{"compound": "a 2-atom Pt cluster on bare rutile TiO2(110)", "system": "lowest form found, unreacted with the surface", "method": "rev-vdW-DF2", "remark": "the same calculation in r2SCAN+rVV10 missed its lab check; the program warned about an electronic state; depends on the slab's thickness", "cohesive energy per atom of the adsorbed cluster, including its bonding to the surface, vs. free atoms (positive = bound) [eV]": 3.18}
{"compound": "Nb_6/m-HfO2(-111) (clean surface)", "system": "most favorable adsorption geometry found, cluster unreacted with the surface", "method": "rev-vdW-DF2", "remark": "the same calculation in r2SCAN+rVV10 missed its lab check; the program warned about an electronic state", "cohesive energy per atom of the adsorbed cluster, including its bonding to the surface, vs. free atoms (positive = bound) [eV]": 5.53}
{"compound": "Bi5 adsorbed on single-layer 1T-SnS2", "system": "most favorable adsorption geometry found, cluster unreacted with the surface", "method": "r2SCAN+rVV10", "remark": "this method missed its lab check", "cohesive energy per atom of the adsorbed cluster, including its bonding to the surface, vs. free atoms (positive = bound) [eV]": 2.13, "E_3 + E_2 − E_N (adsorbed clusters, N the total number of atoms) [eV]": 2.45}
{"compound": "3-atom Sn cluster on Ru(0001) covered by a full monolayer of H in fcc hollow sites", "system": "most favorable adsorption geometry found, cluster unreacted with the surface", "method": "r2SCAN+rVV10", "remark": "this method missed its lab check", "cohesive energy per atom of the adsorbed cluster, including its bonding to the surface, vs. free atoms (positive = bound) [eV]": 3.63}
{"compound": "Nb_4 adsorbed on TMS-functionalized α-cristobalite SiO2(101) (2.4 O-TMS and 2.4 OH groups per nm²)", "system": "most favorable adsorption geometry found, cluster unreacted with the surface", "method": "HSE06+D3(BJ)//r2SCAN+rVV10", "remark": "the same calculation in r2SCAN+rVV10 missed its lab check; may include a change of the surface itself; an atom lies within the surface; rests on an intact structure that is metastable against reacting with the surface", "cohesive energy per atom of the adsorbed cluster, including its bonding to the surface, vs. free atoms (positive = bound) [eV]": 3.48, "E_2 + E_2 − E_N (adsorbed clusters, N the total number of atoms) [eV]": 4.11}
{"compound": "a 5-atom Nb cluster on bare Ge(100), with buckled dimers (p(2×2))", "system": "lowest form found, unreacted with the surface", "method": "GGA-PBEsol", "remark": "the same calculation in r2SCAN+rVV10 missed its lab check; an atom lies within the surface; rests on an intact structure that is metastable against reacting with the surface; the program warned about an electronic state", "cohesive energy per atom of the adsorbed cluster, including its bonding to the surface, vs. free atoms (positive = bound) [eV]": 6.75}
{"compound": "Bi cluster with 6 atoms on a free-standing MoS2 single layer containing V_S at one in 16 top S sites", "system": "most favorable adsorption geometry found, cluster unreacted with the surface", "method": "HSE06+D3(BJ)//r2SCAN+rVV10", "remark": "the same calculation in r2SCAN+rVV10 missed its lab check", "cohesive energy per atom of the adsorbed cluster, including its bonding to the surface, vs. free atoms (positive = bound) [eV]": 2.77}
{"compound": "Sn_4 cluster adsorbed on Rh(111)", "system": "most favorable adsorption geometry found, cluster unreacted with the surface", "method": "GGA-PBEsol", "remark": "the same calculation in r2SCAN+rVV10 missed its lab check; the program warned about an electronic state", "cohesive energy per atom of the adsorbed cluster, including its bonding to the surface, vs. free atoms (positive = bound) [eV]": 5.11}